r²SCAN, static, by perturbation theory run on ordered Ga2Te1.75Se1.25 in Pm finished: largest static d for like polarisations = 19.99 pm/V, powder-averaged static d = 10.20 pm/V
r²SCAN, static, by perturbation theory run on C2H4B7N7 in Pm finished: largest static d for like polarisations = 10.56 pm/V, powder-averaged static d = 7.28 pm/V
r²SCAN, static, by perturbation theory run on Cs2ZnTiO4 in I-4 finished: largest static d for like polarisations = 6.73 pm/V, powder-averaged static d = 4.92 pm/V
r²SCAN, static, by perturbation theory run on Mg2Sb3B4F25 in P3 finished: largest static d for like polarisations = 0.61 pm/V, powder-averaged static d = 0.42 pm/V